ωB97M-V//ωB97X-D3(BJ) predicts that the gas-phase electron–GeF$_{4}$(NH$_{3}$) collision process yielding the GeF$_{3}$(NH$_{3}$)⁺ fragment ion, a neutral F atom and 2 free electrons (remark: not checked against measurements) has a thermochemical threshold at 0 K of 12.28 eV.
r2SCAN-D4//ωB97X-D3(BJ) predicts that the gas-phase ion-pair formation e⁻ + W(NtBu)(NMe2)2 → W(NtBu)(NMe2)⁺ + NMe2⁻ + e⁻ (remark: not checked against measurements; a ground state's spin is unsure) has a thermochemical threshold at 0 K of 9.49 eV.
PBE0-D3(BJ)//ωB97X-D3(BJ) gives the gas-phase dissociative electron attachment e⁻ + WF5(OiPr) → WF5⁻ + OiPr (remark: not checked against measurements) a thermochemical threshold at 0 K of 1.69 eV.
B2GP-PLYP-D3(BJ)//ωB97X-D3(BJ) predicts that the gas-phase dissociative ionization e⁻ + Co(CO)(NO)(PF3) → Co(CO)(NO) + PF3⁺ + 2 e⁻ (remark: not checked against measurements) has a thermochemical threshold at 0 K of 12.58 eV.
r2SCAN-D4//ωB97X-D3(BJ) gives e + Bi(SH)$_{3}$ → SH + Bi(SH)$_{2}$+ + 2e (dissociative ionization, gas phase) (remark: not checked against measurements) a thermochemical threshold at 0 K of 9.55 eV.
ωB97M-V//ωB97X-D3(BJ) gives e + Pt(OAc)$_{2}$ → OAc + Pt(OAc)+ + 2e (dissociative ionization, gas phase) (remark: not checked against measurements) a thermochemical threshold at 0 K of 12.83 eV.
r2SCAN-D4//ωB97X-D3(BJ) predicts that the gas-phase dissociative ionization e⁻ + HfCl3(SMe) → HfCl3 + SMe⁺ + 2 e⁻ (remark: not checked against measurements) has a thermochemical threshold at 0 K of 12.89 eV.
r2SCAN-D4//ωB97X-D3(BJ) predicts that the gas-phase dissociative ionization e⁻ + WO2(NEtMe)2 → WO(NEtMe)2⁺ + O + 2 e⁻ (remark: not checked against measurements) has a thermochemical threshold at 0 K of 13.45 eV.
B2GP-PLYP-D3(BJ)//ωB97X-D3(BJ) gives the gas-phase ion-pair formation e⁻ + GeMe(CF3) → Ge(CF3)⁺ (rearranged) + CH3⁻ + e⁻ (remark: not checked against measurements) a thermochemical threshold at 0 K of 10.06 eV.
B2GP-PLYP-D3(BJ)//ωB97X-D3(BJ) gives the gas-phase DEA process e⁻ + Al(CF$_{3}$) → Al + CF$_{3}$⁻ (remark: not checked against measurements) a thermochemical threshold at 0 K of 1.35 eV.
ωB97M-V//ωB97X-D3(BJ) predicts that the F⁻ + IrHF$_{2}$⁺ ion-pair channel of gas-phase IrHF$_{3}$ under electron impact (remark: not checked against measurements) has a thermochemical threshold at 0 K of 9.91 eV.
ωB97M-V//ωB97X-D3(BJ) gives the gas-phase DEA reaction IrH$_{3}$ + e⁻ → IrH$_{2}$ + H⁻ (remark: not checked against measurements) a thermochemical threshold at 0 K of 2.34 eV.
PBE0-D3(BJ)//ωB97X-D3(BJ) predicts that the gas-phase dissociative ionization e⁻ + C2F5COF → CF2CFO⁺ + CF3 + 2 e⁻ (parent molecule: pentafluoropropionyl fluoride) has a thermochemical threshold at 0 K of 12.98 eV.
ωB97M-V//ωB97X-D3(BJ) gives the gas-phase dissociative electron attachment e⁻ + CH2NHMe → NHMe + CH2⁻ (parent molecule: methylaminomethyl radical) (remark: not checked against measurements) a thermochemical threshold at 0 K of 3.62 eV.
B2GP-PLYP-D3(BJ)//ωB97X-D3(BJ) gives the gas-phase dissociative electron attachment e⁻ + 1,2,4,5-C6H2F4 → C6HF4⁻ (SMILES Fc1[c]c(F)c(F)cc1F) + H (parent molecule: 1,2,4,5-tetrafluorobenzene) (remark: not checked against measurements) a thermochemical threshold at 0 K of 2.05 eV.
B2GP-PLYP-D3(BJ)//ωB97X-D3(BJ) gives the gas-phase electron–WO$_{2}$H collision process yielding the W(O)H⁺ fragment ion, a neutral O atom and 2 free electrons (remark: not checked against measurements) a thermochemical threshold at 0 K of 15.32 eV.
PBE0-D3(BJ)//ωB97X-D3(BJ) predicts that the process SiHBr(g) + e⁻ → SiH(g) + Br⁺(g) + 2e⁻ (remark: not checked against measurements) has a thermochemical threshold at 0 K of 15.50 eV.
PBE0-D3(BJ)//ωB97X-D3(BJ) gives the gas-phase ion-pair formation e⁻ + PbMe2 → PbMe⁺ + CH3⁻ + e⁻ (remark: not checked against measurements) a thermochemical threshold at 0 K of 8.68 eV.
PBE0-D3(BJ)//ωB97X-D3(BJ) gives the formation of the C$_{2}$HF⁺/H⁻ ion pair in electron collisions with free CH$_{2}$=CF molecules (parent molecule: 1-fluorovinyl radical) (remark: not checked against measurements) a thermochemical threshold at 0 K of 12.68 eV.
B2GP-PLYP-D3(BJ)//ωB97X-D3(BJ) gives the gas-phase dissociative electron attachment e⁻ + YCl3(SMe2) → YCl3⁻ + Me2S (remark: not checked against measurements) a thermochemical threshold at 0 K of -0.13 eV.
PBE0-D3(BJ)//ωB97X-D3(BJ) predicts that the gas-phase dissociative electron attachment e⁻ + Ta(NtBu)(OH) → Ta(NtBu)⁻ + OH (remark: not checked against measurements) has a thermochemical threshold at 0 K of 4.56 eV.
ωB97M-V//ωB97X-D3(BJ) gives the gas-phase dissociative ionization e⁻ + AcOtBu → tBu⁺ + OAc + 2 e⁻ (parent molecule: tert-butyl acetate) a thermochemical threshold at 0 K of 10.41 eV.
ωB97M-V//ωB97X-D3(BJ) gives the gas-phase ion-pair formation e⁻ + FeCpCl(CO) → FeCl(CO)⁺ + Cp⁻ + e⁻ (remark: not checked against measurements; a ground state's spin is unsure) a thermochemical threshold at 0 K of 8.81 eV.
B2GP-PLYP-D3(BJ)//ωB97X-D3(BJ) gives the Cl⁻ + W(OH)⁺ ion-pair channel of gas-phase WCl(OH) under electron impact (remark: not checked against measurements; a ground state's spin is unsure) a thermochemical threshold at 0 K of 8.80 eV.